Compound, Case, Method, Remark, Calculated direct band gap [eV]
ZrSSe, "2D form, parallel-stacked bilayer, S on top of Zr", HSEsol, -, 1.857
SnS2, "sheet, two layers, turned 180°, S over Sn", HSE06 hybrid DFT, -, 2.526
Ga₂SeS, 2D form, rSCAN, -, 2.843
CdCl2, sheet, HSE06@PBE, -, 5.309
Bi₂SeTe₂, 2D form, r2SCAN meta-GGA, -, 1.503
SnSe₂, 2D form, HSE06@PBE, -, 1.755
AsSbSe₂Te, "2D form, bilayer, one layer rotated by 180°, Se directly above As", HSE06@PBE, doubtful, 0.884
HfSe₂, 2D form, PBE+D3(BJ), -, 1.215